DFT results

According to r²SCAN+rVV10, KTlPdBr4 (Pmmm) has a field gradient Vzz (K) of 0.35 ×10²¹ V/m², a field gradient's asymmetry (K) of 0.77, a quadrupole coupling size (K) of 0.509 MHz, a highest NQR line (K) of 0.278 MHz, a field gradient Vzz (Tl) of -2.89 ×10²¹ V/m² and a field gradient's asymmetry (Tl) of 0.89. According to r²SCAN+rVV10, C$_{12}$H$_{11}$N$_{3}$OS (P$\bar{1}$) has a field gradient Vzz (O) of -14.2 ×10²¹ V/m², a field gradient's asymmetry (O) of 0.38, a quadrupole coupling size (O) of 8.81 MHz, a highest NQR line (O) of 2.57 MHz, a field gradient Vzz (S) of 16.2 ×10²¹ V/m² and a field gradient's asymmetry (S) of 0.55.